| Crystal | Space group | Theory | Energy of formation [eV/atom] |
|---|---|---|---|
| B5N4P | Imm2 | RPA@r2SCAN | -0.80 |